DFT results

When In6Al [C2/m] is calculated with DFT-r2SCAN (remark: doubtful: it relaxed to a cell whose proportions differ from the given one's by over 8%), the E_f is 0.07 eV/atom.
We ran SevenNet-0 (machine-learned potential) on Sc8Te [P-62m] and found that its E_f is -0.31 eV/atom.
We ran PET-OMat-S (machine-learned potential) on Y8Bi3SbS6 [P-6m2] and found that its E_f is -1.43 eV/atom.
When rock salt ScN [Fm-3m] is calculated with DFT-PBEsol, the E_f is -2.09 eV/atom. Experiment gives ScN (Fm-3m) a formation enthalpy of -297.9 kJ/mol (NaCl type, 298 K).
When Mn2IrPt [C2/m] is calculated with DFT (LDA) (remark: not the ground state; doubtful: it includes the strain energy of another functional's geometry), the E_f is -0.10 eV/atom.
When NiCuAl [P3m1] is calculated with DFT-PBEsol (remark: doubtful: it includes the strain energy of another functional's geometry), the E_f is -0.13 eV/atom.
We ran PET-MAD-S 1.6 (machine-learned potential) on a 2D sheet of WMoTe2Se2 and found that its E_f is -0.41 eV/atom.
When Co3NiPtCu3Al8 [Pmm2] is calculated with DFT (LDA) (remark: doubtful: it includes the strain energy of another functional's geometry), the E_f is -0.52 eV/atom.
When W2SeTe3 [Pmm2] is calculated with DFT-PBE (remark: doubtful: it includes the strain energy of another functional's geometry), the E_f is -0.08 eV/atom.
When CuInSn2O6 [R3] is calculated with SCAN (remark: doubtful: it includes the strain energy of another functional's geometry), the E_f is -1.60 eV/atom.
When Sc4AlInN6 [Pm] is calculated with PET-OMat-S (machine-learned potential), the E_f is -1.40 eV/atom.
We ran DFT (LDA) on ScNbCo2Sb2 [R3m] and found that its E_f is -0.73 eV/atom.
When Li2MnFeO4 [Pmm2] is calculated with r2SCAN+rVV10 (remark: doubtful: it includes the strain energy of another functional's geometry), the E_f is -1.95 eV/atom.
When ZnGe2O5 [Cmcm] is calculated with SevenNet-l3i5 (machine-learned potential), the E_f is -1.50 eV/atom.
When a 2D sheet of Ge4SeS3 is calculated with MACE-MPA-0 (machine-learned potential), the E_f is -0.23 eV/atom.
We ran PBE+D3(BJ) on WMoS4 [Cm] and found that its E_f is -0.99 eV/atom.